We ran LDA on ZrVN2 (P4/mmm) (remark: doubtful: it includes the strain energy of another functional's geometry) and found that its ΔE$_f$ is -1.89 eV atom⁻¹.
When CSi$_3$ (P3m1) is calculated with PBEsol, the ΔE$_f$ is 0.28 eV atom⁻¹.
When cubic CsGeI$_3$ (Pm$\bar{3}$m) is calculated with PBEsol, the ΔE$_f$ is -1.02 eV atom⁻¹.
When La$_3$MnBi$_5$ (P6$_3$/mcm) is calculated with PBE, the ΔE$_f$ is -0.64 eV atom⁻¹.
When Ga$_7$AlN$_2$Sb$_6$ (R3m) is calculated with r2SCAN, the ΔE$_f$ is 0.03 eV atom⁻¹.
We ran PBEsol on CsGaSeTe (Pmm2) and found that its ΔE$_f$ is -0.56 eV atom⁻¹.
When In5GaN6 (P3m1) is calculated with AM05 (remark: doubtful: it includes the strain energy of another functional's geometry), the ΔE$_f$ is -0.13 eV atom⁻¹.
When ZrSnCl6 (P-31m) is calculated with LDA (remark: doubtful: it includes the strain energy of another functional's geometry), the ΔE$_f$ is -1.64 eV atom⁻¹.